Within r2SCAN, EuB$_{6}$ (europium hexaboride) (#221) is found to have a cohesive energy of 6.17 eV per atom. B20 iron monosilicide was studied in r2SCAN+rVV10, where its cohesive energy equals 5.17 eV per atom. Within r2SCAN, SiI$_{4}$ (tetraiodosilane) (#205) is found to have a cohesive energy of 2.37 eV per atom. Experiment gives it a cohesive energy of 2.18 eV per atom (heats of formation). LiClO$_{4}$ (lithium perchlorate) (#62) (with r2SCAN cell and atomic positions) was studied in RPA, where its cohesive energy equals 2.62 eV per atom.